DFT-r2SCAN gives a (110)-oriented surface of CsCl-type ScAl (slab thickness = 21.3 Å) a work function of 3.7 eV.
DFT (LDA) predicts that the (11-20) surface of In2CS in R3m (3.8 Å film) has an electron affinity of 4.4 eV.
PBE+D3 gives V_Se^0 in a sheet of GaSe (36-atom supercell) an electron affinity of 4.5 eV.
rev-vdW-DF2 predicts that Sn2S3Te in No. 156 (remark: doubtful) has a density of states within about 0.4 eV of the Fermi level of 0.295 states/eV per atom.
PET-OMAD-S (machine-learned potential) predicts that Sn4S5Se3 in No. 6 (remark: doubtful: it includes the strain energy of another functional's geometry) has a formation energy of -0.4 eV per atom.
PBE+D3(BJ) predicts that a 2D form of NbSeTe in No. 186 (5 layers thick) has a mean distance to the nearest neighbour of 2.656 Å, a height between the outermost atoms of 29.81 Å and a mean spacing of the layers of 6.570 Å.
PBE+D4 predicts that In2AlN3 in No. 36 (remark: doubtful: it includes the strain energy of another functional's geometry) has a formation energy of -0.5 eV per atom.
DFT-PBEsol gives TaNb3O8 in Cmmm a volume of 12 Å³ per atom.
DFT-PBE gives Ni_Te^0 in melonite (NiTe2) (27-atom supercell) a density of states within about 0.4 eV of the Fermi level of 0.628 states/eV per atom.
DFT-PBEsol predicts that a (010)-oriented surface of Y2AlSnSi2 in No. 12 (slab thickness = 8.3 Å) has a work function of 3.7 eV.
DFT-PBEsol predicts that the (111) surface of fluorite-type PtAl2 in Fm-3m (13.6 Å film) has a work function of 4.2 eV.
WC predicts that a (10-11)-oriented surface of Mo2N in No. 166 (slab thickness = 4.9 Å) has a density of states within about 0.2 eV of the Fermi level of 0.671 states/eV per atom.
HSE06@PBE gives a (001)-oriented surface of monoclinic Ag2CO3 (slab thickness = 15.0 Å) an electron affinity of 5.2 eV.
DFT-PBEsol predicts that the (100) surface of MgGeO3 in C2/m (18.5 Å film) has a mean distance to the nearest neighbour of 1.822 Å, a distance between the film's outermost nuclei of 18.46 Å and a shortest distance between two atoms of 1.735 Å.
DFT-PBE gives FeCoPd2 in No. 47 a volume of 14 Å³ per atom.
DFT-PBE gives CsRb3PbCl6 in No. 167 a density of 3.335 g/cm³, a mean distance to the nearest neighbour of 3.105 Å, a lattice constant a of 12.98 Å, a lattice constant c of 16.56 Å, a mean distance from Cs to its 6 nearest neighbours of 3.448 Å and a mean distance from Rb to its 6 nearest neighbours of 3.490 Å.
DFT-PBEsol predicts that a (100)-oriented surface of IrCoGeSi in No. 4 (slab thickness = 9.3 Å) has a density of states within about 0.2 eV of the Fermi level of 0.833 states/eV per atom.
SevenNet-0 (machine-learned potential) gives Al_Ge in Ge3Si3N8 in No. 174 (1 of 6 replaced) a substitution energy of -1.5 eV.
PBE+D3(BJ) gives a sheet of Sb2Se3 in Pnma (1 layer) a cleavage energy of 0.5 J/m².
PET-OMat-S (machine-learned potential) gives Ni2AuSn in No. 63 a volume of 15 Å³ per atom.
revPBE+D3(BJ) gives a (110)-oriented surface of cubic AlP (slab thickness = 11.7 Å) (remark: doubtful: it includes the strain energy of another functional's geometry) a surface energy of 1.3 J/m².
DFT (LDA) gives Mn3NiTi2O8 in R-3m (remark: not the ground state) a density of states within about 0.4 eV of the Fermi level of 0.526 states/eV per atom, a spin polarisation near the Fermi level of 34.32 % and a largest spin moment on one atom of 4.468 μB.
PBE+D3 gives a (11-20)-oriented surface of CdInAlO4 in No. 160 (slab thickness = 8.4 Å) (remark: doubtful: it includes the strain energy of another functional's geometry) a surface energy of 1.1 J/m².
DFT (LDA) gives Mg_Ga in GaP in No. 156 (1 of 18 replaced) (remark: doubtful: it includes the strain energy of another functional's geometry) a substitution energy of 0.6 eV.
HSEsol predicts that a (11-20)-oriented surface of In2AlP2As in No. 156 (slab thickness = 6.2 Å) has an ionization energy of 5.8 eV.
PET-MAD-S 1.6+D3(BJ) (machine-learned potential) predicts that SiV2MoO10 in No. 81 has a bulk modulus of 42 GPa.
DFT (LDA) predicts that a 2D form of PbS has an ionization energy of 4.5 eV.
DFT-PBEsol predicts that Ca4SeS3 in No. 221 has a shear modulus (Hill average) of 40.10 GPa, a Young's modulus (Hill average) of 98.08 GPa, an energy of mixing from CaS and CaSe in the Fm-3m structure of 12.57 meV/atom, a Poisson's ratio (Hill average) of 0.223, a longitudinal speed of sound in a polycrystal of 6.103 km/s and a transverse speed of sound in a polycrystal of 3.644 km/s.
DFT-PBEsol gives the (10-10) surface of ZrN in P63/mmc (11.0 Å film) a surface energy of 2.4 J/m².
DFT-r2SCAN gives cubic perovskite BaRuO3 a density of states within about 0.4 eV of the Fermi level of 0.300 states/eV per atom, a spin polarisation near the Fermi level of -40.66 % and a largest spin moment on one atom of 1.166 μB.
DFT-r2SCAN gives VSnO4 in I41md (remark: doubtful: it includes the strain energy of another functional's geometry) a formation energy of -2.2 eV per atom.
HSE06@PBE gives a (100)-oriented surface of SnGeO4 in No. 119 (slab thickness = 7.8 Å) an ionization energy of 8.1 eV.